Calculated properties

Compound	Case	Functional	Remark	Result
polar orthorhombic (Pca21) ZrO₂ with Sc on 6.25% of the cation sites and F on 3.12% of the anion sites	stress-free, one quasi-random Zr30Sc2O62F2 cell, single domain, axis 1 the long one and 3 along the polarization as counted from fluorite	r2SCAN+rVV10	not checked against measurements	33 component of the piezoelectric stress tensor e -1.51 C m⁻²; 31 component of the piezoelectric stress tensor e -1.61 C m⁻²; 32 component of the piezoelectric stress tensor e -1.81 C m⁻²; 15 component of the piezoelectric stress tensor e -0.27 C m⁻²; 24 component of the piezoelectric stress tensor e 0.66 C m⁻²
H-covered 4H-SiC(000-1)	neutral S atom on C's site, 0.98 nm² cell	HSE06-D3(BJ)//r2SCAN+rVV10	its k-points omit Γ, so the gap may be too wide; the dopant has lost some of that site's bonds	theoretical gap of the thin slab with its surface states (with S in the top atomic layer) 3.13 eV; highest occupied level of the slab (with S in the top atomic layer, relative to vacuum) -4.83 eV; lowest unoccupied level of the slab (with S in the top atomic layer, relative to vacuum) -1.69 eV
Si(001)-(2×1) with H on the surrounding sites and one subsurface As atom right under the reaction site	reaction SiHCl3(g) → SiHCl2* + Cl* (dissociative adsorption) at the two atoms of one dimer (bare Si and bare Si), 2.36 nm² cell	r2SCAN+rVV10	this method missed its lab check on barriers	activation energy from the adsorbed state 0.26 eV; ΔE‡ measured from the infinitely separated reactants -0.12 eV; reverse activation barrier E_a(rev) 1.46 eV; effective energy barrier (largest climb from any state to any later state on the path) 0.26 eV
reaction Ni(CH3N(CH3)CH2C(CH3)O)(dmap)* → Ni(dmap)* + CH3N(CH3)CH2C(CH3)O* on Al/Ni-terminated NiAl(110)	dmap: 1-dimethylamino-2-propoxide	optB88-vdW//rev-vdW-DF2	the same calculation in rev-vdW-DF2 missed its lab check; close to its periodic image, so may depend on the cell's size; no saddle was found on the path	activation energy along the proposed path, from the adsorbed reactant 0.27 eV
YF₃(010) surface	reaction Y* + 3 F* + 3 SiH4(g) → Y vacancy + YH3(g) + 3 SiH3F(g) at a top Y atom (originally bonded to 8 F), 1.66 nm² cell	rev-vdW-DF2//r2SCAN+rVV10	r2SCAN+rVV10 missed its lab check on which materials etch	overall reaction energy per removed atom 9.70 eV
glassy In₂O₃	nearest metal to an H on metal at interstitial H (charge -1)	DFT-r2SCAN	such values missed their lab check, which had only other elements; a learned potential made the glass; some sites include a lasting rearrangement of the glass; most sites probably have a lower form	unsigned ¹¹⁵In QCC (C_Q), avg. of 16 In sites 210 MHz; minimum magnitude of the ¹¹⁵In quadrupolar coupling constant C_Q over 16 In sites 78 MHz; maximum magnitude of the ¹¹⁵In quadrupolar coupling constant C_Q over 16 In sites 341 MHz; 1σ dispersion in the magnitude of C_Q (e²qQ/h) for ¹¹⁵In over 16 indium sites 75 MHz; size of the quadrupole coupling C_Q of ¹¹⁵In (mean over the 4 sites where it's bonded to 4 O and 1 H) 182 MHz; size of the quadrupole coupling C_Q of ¹¹⁵In (mean over the 11 sites where it's bonded to 5 O and 1 H) 219 MHz
L10 CdPt	-	DFT-HSE06	not checked against measurements	spin-summed Fermi surface area 25.8 Å⁻²; mean Fermi velocity v_F 14.2 ×10⁵ m/s; Fermi-level DOS per atom 0.204 states/(eV atom)
extra In atom in organosilicate glass (SiCOH) with one methyl group to three Si	charge +1, mean over cells	r2SCAN+rVV10 on r2SCAN geometries	not checked against measurements; the glass is a bond-switching model	E_m (10 Å, from lowest-energy site) 0.56 eV